Calculated properties

DFT (PBEsol) predicts that the band of the Si-H stretch of SiH bonded to three Si (one mode per cell) at the reacting site before the step SbH3(g) → SbH2* + H* (at two bonded surface atoms (bare Si and bare Si)) on otherwise hydrogen-terminated Si(110) surface (in-plane cell area of 1.3 nm²) has a mean bond length ⟨r⟩ of the stretching bonds of 1.507 angstrom.
rev-vdW-DF2 predicts that the band of the Si-O stretch of OH bonded to Hf and Si (mixed with the motion of the slab's own bonds; one mode per cell) at the reacting site after the step O-H* + HfBr4 → O-HfBr3* + HBr on α-cristobalite SiO2(101) with a single-silanol density of 4.9 nm⁻² (in-plane cell area of 1.6 nm²) (remark: the product may have lower forms) has a mean bond length ⟨r⟩ of the stretching bonds of 1.689 angstrom.